Calculated properties

C<sub>4</sub>H<sub>7</sub>N<sub>2</sub>O<sub>3</sub>PZn (P2<sub>1</sub>2<sub>1</sub>2<sub>1</sub>) by r2SCAN+rVV10 → density of states effective mass for electrons 7.2 m_e, effective density of states for electrons at T = 300 K 4.9e+20 cm^-3, energy distance from the lowest conduction band to the next 0.00 eV, effective hole mass 6.6 m_e, hole DOS effective mass 13 m_e, VB effective density of states at 300 K 1.2e+21 cm^-3
Pr<sub>4</sub>O<sub>8</sub>PCl (Pmn2<sub>1</sub>) by DFT (r2SCAN) → density of states effective mass for electrons 3.0 m_e, effective density of states for electrons at T = 300 K 1.3e+20 cm^-3, energy distance from the lowest conduction band to the next 0.10 eV, effective hole mass 3.0 m_e, hole DOS effective mass 7.1 m_e, VB effective density of states at 300 K 4.7e+20 cm^-3
FeSr<sub>3</sub>LiO<sub>6</sub> (R-3c) by r2SCAN+U → density of states effective mass for electrons 11 m_e, effective density of states for electrons at T = 300 K 9.2e+20 cm^-3, energy separation to the next conduction band of the same spin 0.00 eV, effective hole mass 3.1 m_e, hole DOS effective mass 6.7 m_e, VB effective density of states at 300 K 4.4e+20 cm^-3
Lu<sub>3</sub>PO<sub>3</sub> (C2/m) by DFT (r2SCAN) → density of states effective mass for electrons 11 m_e, effective density of states for electrons at T = 300 K 9.4e+20 cm^-3, energy distance from the lowest conduction band to the next 0.38 eV, effective hole mass 0.40 m_e, hole DOS effective mass 1.5 m_e, VB effective density of states at 300 K 4.6e+19 cm^-3
KCuCl4 (P21/c) by r2SCAN+rVV10 → density of states effective mass for electrons 8.9 m_e, effective density of states for electrons at T = 300 K 6.6e+20 cm^-3, energy distance from the lowest conduction band to the next 0.00 eV, effective hole mass 8.4 m_e, hole DOS effective mass 16 m_e, VB effective density of states at 300 K 1.6e+21 cm^-3
AgYCaTe<sub>2</sub>Se (Cmcm) by r2SCAN+rVV10 → density of states effective mass for electrons 0.73 m_e, effective density of states for electrons at T = 300 K 1.6e+19 cm^-3, energy distance from the lowest conduction band to the next 0.17 eV, effective hole mass 0.59 m_e, hole DOS effective mass 0.58 m_e, VB effective density of states at 300 K 1.1e+19 cm^-3
AlPb<sub>2</sub>TlF<sub>8</sub> (P-1) by DFT (r2SCAN) → density of states effective mass for electrons 0.87 m_e, effective density of states for electrons at T = 300 K 2e+19 cm^-3, energy distance from the lowest conduction band to the next 0.99 eV, effective hole mass 4.9 m_e, hole DOS effective mass 10 m_e, VB effective density of states at 300 K 8.4e+20 cm^-3
MnK<sub>2</sub>Cl<sub>5</sub> (I4mm) by r2SCAN+U+rVV10 → density of states effective mass for electrons 4.0 m_e, effective density of states for electrons at T = 300 K 2e+20 cm^-3, energy separation to the next conduction band of the same spin 4.12 eV, energy offset to the CBM of the other spin channel 2.39 eV, effective hole mass 2.4 m_e, hole DOS effective mass 1.9 m_e
Mo<sub>2</sub>SmTlO<sub>8</sub> (Pbcn) by DFT (r2SCAN) → density of states effective mass for electrons 1.9 m_e, effective density of states for electrons at T = 300 K 6.7e+19 cm^-3, energy distance from the lowest conduction band to the next 0.00 eV, effective hole mass 4.3 m_e, hole DOS effective mass 7.2 m_e, VB effective density of states at 300 K 4.8e+20 cm^-3
BaCaZrSnO6 (F-43m) by DFT (r2SCAN) → density of states effective mass for electrons 0.40 m_e, effective density of states for electrons at T = 300 K 6.4e+18 cm^-3, energy distance from the lowest conduction band to the next 0.17 eV, effective hole mass 2.0 m_e, hole DOS effective mass 6.1 m_e, VB effective density of states at 300 K 3.7e+20 cm^-3
La4N2Te3 (C2/m) by r2SCAN+rVV10 → density of states effective mass for electrons 0.64 m_e, effective density of states for electrons at T = 300 K 1.3e+19 cm^-3, energy distance from the lowest conduction band to the next 1.22 eV, effective hole mass 0.99 m_e, hole DOS effective mass 2.7 m_e, VB effective density of states at 300 K 1.1e+20 cm^-3
WY<sub>3</sub>O<sub>7</sub> (C222<sub>1</sub>) by r2SCAN+U → density of states effective mass for electrons 0.73 m_e, effective density of states for electrons at T = 300 K 1.6e+19 cm^-3, energy separation to the next conduction band of the same spin 0.37 eV, energy offset to the CBM of the other spin channel 0.44 eV, effective hole mass 3.7 m_e, hole DOS effective mass 3.4 m_e
Tl3PbIn3Br8 (R-3m) by r2SCAN+rVV10 → density of states effective mass for electrons 0.30 m_e, effective density of states for electrons at T = 300 K 4.1e+18 cm^-3, energy distance from the lowest conduction band to the next 0.15 eV, effective hole mass 0.41 m_e, hole DOS effective mass 0.75 m_e, VB effective density of states at 300 K 1.6e+19 cm^-3
Co<sub>2</sub>CuBaF<sub>8</sub> (P-1) by r2SCAN+U → density of states effective mass for electrons 32 m_e, effective density of states for electrons at T = 300 K 4.6e+21 cm^-3, energy separation to the next conduction band of the same spin 2.13 eV, effective hole mass 21 m_e, hole DOS effective mass 18 m_e, VB effective density of states at 300 K 1.9e+21 cm^-3
FrPdF3 (Pm-3m) by DFT (r2SCAN) → density of states effective mass for electrons 4.4 m_e, effective density of states for electrons at T = 300 K 2.3e+20 cm^-3, energy separation to the next conduction band of the same spin 0.59 eV, effective hole mass 1.1 m_e, hole DOS effective mass 10 m_e, VB effective density of states at 300 K 8.2e+20 cm^-3
NpYBa<sub>2</sub>S<sub>6</sub> (P2<sub>1</sub>/c) by r2SCAN+rVV10 → density of states effective mass for electrons 4.7 m_e, effective density of states for electrons at T = 300 K 2.6e+20 cm^-3, energy separation to the next conduction band of the same spin 0.00 eV, effective hole mass 10 m_e, hole DOS effective mass 6.2 m_e, VB effective density of states at 300 K 3.9e+20 cm^-3
TmNa<sub>3</sub>Si<sub>2</sub>O<sub>7</sub> (P6<sub>3</sub>) by DFT (r2SCAN) → density of states effective mass for electrons 0.52 m_e, effective density of states for electrons at T = 300 K 9.3e+18 cm^-3, energy distance from the lowest conduction band to the next 0.64 eV, effective hole mass 21 m_e, hole DOS effective mass 20 m_e, VB effective density of states at 300 K 2.3e+21 cm^-3
Pu<sub>3</sub>AgRb<sub>4</sub>O<sub>12</sub> (Im-3m) by DFT (r2SCAN) → density of states effective mass for electrons 4.0 m_e, effective density of states for electrons at T = 300 K 2e+20 cm^-3, energy separation to the next conduction band of the same spin 0.06 eV, effective hole mass 8.0 m_e, hole DOS effective mass 8.0 m_e, VB effective density of states at 300 K 5.6e+20 cm^-3
Pu<sub>2</sub>BiNa<sub>3</sub>Se<sub>6</sub> (C2/m) by r2SCAN+rVV10 → density of states effective mass for electrons 8.3 m_e, effective density of states for electrons at T = 300 K 6e+20 cm^-3, energy separation to the next conduction band of the same spin 0.00 eV, hole DOS effective mass 19 m_e, VB effective density of states at 300 K 2.1e+21 cm^-3, ΔE to next VB (same spin) 0.00 eV
Mo<sub>2</sub>AlNaO<sub>8</sub> (C2/c) by DFT (r2SCAN) → density of states effective mass for electrons 5.7 m_e, effective density of states for electrons at T = 300 K 3.4e+20 cm^-3, energy distance from the lowest conduction band to the next 0.08 eV, effective hole mass 6.2 m_e, hole DOS effective mass 6.1 m_e, VB effective density of states at 300 K 3.8e+20 cm^-3
Cu<sub>2</sub>Mg<sub>2</sub>Sr<sub>3</sub>P<sub>4</sub> (P-3m1) by DFT (r2SCAN) → density of states effective mass for electrons 1.5 m_e, effective density of states for electrons at T = 300 K 4.5e+19 cm^-3, energy distance from the lowest conduction band to the next 0.06 eV, effective hole mass 0.35 m_e, hole DOS effective mass 0.98 m_e, VB effective density of states at 300 K 2.4e+19 cm^-3
ordered Cs<sub>0.5</sub>Rb<sub>1.5</sub>TlBr<sub>3</sub> (C2/m) by r2SCAN+rVV10 → density of states effective mass for electrons 0.66 m_e, effective density of states for electrons at T = 300 K 1.3e+19 cm^-3, energy distance from the lowest conduction band to the next 0.18 eV, effective hole mass 5.9 m_e, hole DOS effective mass 8.6 m_e, VB effective density of states at 300 K 6.3e+20 cm^-3
Tl3SeF (P21/m) by r2SCAN+rVV10 → density of states effective mass for electrons 0.45 m_e, effective density of states for electrons at T = 300 K 7.5e+18 cm^-3, energy distance from the lowest conduction band to the next 0.43 eV, effective hole mass 0.40 m_e, hole DOS effective mass 0.42 m_e, VB effective density of states at 300 K 6.8e+18 cm^-3
K2BaCaCl6 (P21/c) by r2SCAN+rVV10 → density of states effective mass for electrons 0.44 m_e, effective density of states for electrons at T = 300 K 7.3e+18 cm^-3, energy distance from the lowest conduction band to the next 0.42 eV, effective hole mass 5.6 m_e, hole DOS effective mass 7.8 m_e, VB effective density of states at 300 K 5.5e+20 cm^-3
MgCu<sub>2</sub>F<sub>8</sub> (P2<sub>1</sub>/c) by DFT (r2SCAN) → density of states effective mass for electrons 3.6 m_e, effective density of states for electrons at T = 300 K 1.7e+20 cm^-3, energy distance from the lowest conduction band to the next 0.00 eV, effective hole mass 4.3 m_e, hole DOS effective mass 19 m_e, VB effective density of states at 300 K 2e+21 cm^-3
C<sub>8</sub>H<sub>12</sub>CoN<sub>2</sub>O<sub>4</sub>S (Pmc2<sub>1</sub>) by r2SCAN+rVV10 → density of states effective mass for electrons 9.2 m_e, effective density of states for electrons at T = 300 K 7e+20 cm^-3, energy separation to the next conduction band of the same spin 0.00 eV, energy offset to the CBM of the other spin channel 1.51 eV, effective hole mass 8.9 m_e, hole DOS effective mass 5.1 m_e
ScCuRb2Cl6 (Fm-3m, cubic) by r2SCAN+rVV10 → density of states effective mass for electrons 19 m_e, effective density of states for electrons at T = 300 K 2e+21 cm^-3, energy distance from the lowest conduction band to the next 0.00 eV, effective hole mass 2.2 m_e, hole DOS effective mass 13 m_e, VB effective density of states at 300 K 1.2e+21 cm^-3
CaCdSnF6 (P312) by DFT (r2SCAN) → density of states effective mass for electrons 0.76 m_e, effective density of states for electrons at T = 300 K 1.7e+19 cm^-3, energy distance from the lowest conduction band to the next 2.41 eV, effective hole mass 1.8 m_e, hole DOS effective mass 2.6 m_e, VB effective density of states at 300 K 1.1e+20 cm^-3
Zn<sub>4</sub>CsSbO<sub>7</sub> (P6<sub>3</sub>mc) by DFT (r2SCAN) → density of states effective mass for electrons 0.21 m_e, effective density of states for electrons at T = 300 K 2.3e+18 cm^-3, energy distance from the lowest conduction band to the next 1.82 eV, effective hole mass 3.3 m_e, hole DOS effective mass 9.0 m_e, VB effective density of states at 300 K 6.8e+20 cm^-3
C<sub>16</sub>H<sub>12</sub>Br<sub>2</sub>CuN<sub>8</sub> (P-1) by r2SCAN+rVV10 → density of states effective mass for electrons 5.3 m_e, effective density of states for electrons at T = 300 K 3e+20 cm^-3, energy separation to the next conduction band of the same spin 1.23 eV, energy offset to the CBM of the other spin channel 1.26 eV, effective hole mass 9.8 m_e, hole DOS effective mass 7.2 m_e
Ag3BO3 (R-3c) by DFT (r2SCAN) → density of states effective mass for electrons 0.59 m_e, effective density of states for electrons at T = 300 K 1.1e+19 cm^-3, energy distance from the lowest conduction band to the next 1.51 eV, effective hole mass 3.1 m_e, hole DOS effective mass 8.9 m_e, VB effective density of states at 300 K 6.7e+20 cm^-3
LuRbO<sub>2</sub> (P6<sub>3</sub>/mmc) by DFT (r2SCAN) → density of states effective mass for electrons 1.3 m_e, effective density of states for electrons at T = 300 K 3.9e+19 cm^-3, energy distance from the lowest conduction band to the next 0.56 eV, effective hole mass 2.3 m_e, hole DOS effective mass 6.9 m_e, VB effective density of states at 300 K 4.5e+20 cm^-3